Simulation summary

In2PbF4 in No. 139 by evGW0@r²SCAN → strong-absorption onset (α = 10 μm⁻¹) 3.572 eV, power reflection coefficient at 589 nm 15.56 %, refractive index n (λ = 589 nm) 2.303, optical extinction coefficient at a wavelength of 589 nm 0.000, refractive index n (λ = 193 nm) 1.281, optical extinction coefficient at a wavelength of 193 nm 1.264
PuGa2 in No. 191 by GGA-PBEsol → crystal density 10.97 g/cm3, mean nearest-neighbour distance 2.763 Å, cell length a 4.509 Å, unit-cell parameter c 3.297 Å, avg. NN distance at the Ga site (3 neighbors) 2.603 Å [experimental value: density 9.77 g/cm³ (AlB2 type, X-ray), a = 4.248, c = 4.107 Å (AlB2 type)]
HfPtGe in Pnma, on the lattice of WPtGe by HSE06 hybrid DFT → N(E) within ~0.4 eV of E_F 0.166 states/eV per atom
SnHgSeTe in No. 119 by MACE-MPA-0 (machine-learned potential) (remark: without LO-TO splitting) → highest phonon wavenumber at q = 0 (without LO–TO splitting) 107 cm⁻¹
NbCo4Al5 in No. 123 by OFR2 (remark: doubtful: it includes the strain energy of another functional's geometry) → E_form -0.55 eV per atom
SnGe2STe2 in No. 164 by GGA-PBEsol → mean atomic volume 24.9 Å³ per atom
Y4N2STe2 in No. 12, +0.8% uniaxial deformation along [001] by PET-MAD-S 1.6 (machine-learned potential) → mean atomic volume 24.3 Å³ per atom
La2NiCuGe2 in No. 187 by TM → E_form -0.71 eV per atom
Hf3Si3N8 in No. 146, (0001) biaxial strain, ε = +1.5% by GGA-PBEsol → cell length a 9.291 Å, unit-cell parameter c 6.636 Å, crystal density 7.348 g/cm3, mean nearest-neighbour distance 1.808 Å, smallest first-neighbour distance of nitrogen 1.712 Å, longest N bond length in the first coordination shell 1.971 Å
CdZrN2 in No. 141 by mBEEF → directionally averaged hole effective mass (harmonic mean) 0.595 m₀
TaPd6Sb in No. 123 by HSE06 hybrid DFT → E_form -0.58 eV per atom
NiZnAs in No. 216 by GGA-PBEsol → E_form -0.25 eV per atom